Computed values

Pb3Sn2SeTe4 (I4mm) was studied in LDA, where its mean atomic volume equals 31 Å3/atom.

Within MACE-MPA-0 (machine-learned potential), AgCdAsS4 (I-4) is found to have a shear modulus (VRH average) of 14.18 GPa, an aggregate Young's modulus Y (VRH) of 35.64 GPa, a second-order elastic constant C11 of 42.25 GPa, a second-order elastic constant C12 of 20.40 GPa, a second-order elastic constant C13 of 16.92 GPa and a second-order elastic constant C33 of 30.70 GPa.

Within HSE, B2AsN (P-4m2) (at 2 GPa) is found to have a calculated band gap of 0.9 eV.

Within PET-OMat-S (machine-learned potential), Hg4SSe2Te (R3m) (remark: without LO-TO splitting) is found to have an ω_max(Γ) of 224 cm⁻¹.